At the r2SCAN, harmonic level, MgBeS$_{2}$ in I$\bar{4}$2d shows a min. optical phonon freq. at Γ (DFT-r2SCAN, neg. if imag.) of 156 1/cm, a highest q = 0 phonon frequency from the analytic part of the r2SCAN dynamical matrix of 538 1/cm, a lowest phonon frequency at cell-doubling wave vectors from r2SCAN (negative values denote imaginary modes) of 104 1/cm, a frequency of the most unstable phonon mode from r2SCAN (negative, or 0 if all modes are stable) of 0 1/cm, a maximum phonon frequency (r2SCAN) of 590 1/cm and a ⟨ω$_{ph}$⟩ (r2SCAN) of 316 1/cm.

According to DFT-r2SCAN, Ca3PbSe4 in R-3m has an average volume per atom of 27.1 Å^3/atom.